Computed values

## wurtzite AlN (space group No. 186), pair made of N-site S and an Al vacancy, charge +1, spin 3/2, about Cs symmetry, nucleus: Al with 4 N at 1.87 to 1.88 Å, 1.88 Å from the atom with the most spin, mean of 2 alike
PBEsol on HSE06 geometries results
remark: the ground state is unsure; the isotropic part lacks core polarization
²⁷Al isotropic hyperfine coupling constant: -7.69 MHz
²⁷Al anisotropic hyperfine constant b (A∥ = a + 2b): 0.41 MHz

## α-Al2O3 (space group No. 167), pair made of Al-site C and Al-site Mg, charge -1, spin 1/2, about C1 symmetry, nucleus: Al with 6 O at 1.76 to 2.08 Å, 2.9 Å from the atom with the most spin
PBEsol on HSE06 geometries results
remark: the isotropic part lacks core polarization
²⁷Al isotropic hyperfine coupling constant: 18.8 MHz
²⁷Al anisotropic hyperfine constant b (A∥ = a + 2b): 1.73 MHz